We ran RPBE on LuCu$_{2}$ (Imma) (remark: not checked against measurements) and found that its ħ²ω_p² (Drude, E ∥ a) is 36.6 eV², its square of the intraband plasma energy along the b axis is 18.1 eV² and its (ħω_p,c)² is 17.5 eV².